First-principles data

At the PBE0-D3(BJ) level, gaseous Sb(SH)3 shows a distance from the central Sb to the ligand S atom of 2.421 angstrom, an intrinsic atomic orbital charge on the central Sb of 0.72 e and a Bader partial charge on the Sb centre of 1.19 e.